compound	space group	case	functional	result
CdHgS2	P3m1	neutral S vacancy (site 5 of 6), 36-atom cell	PBEsol	mean outward NN displacement Δr around the defect -0.373 Å; maximum host-atom displacement 1.134 Å
InGa₃N₄	P-43m	-	PET-OMat-S+D3(BJ) (machine-learned potential)	E_f -0.43 eV/atom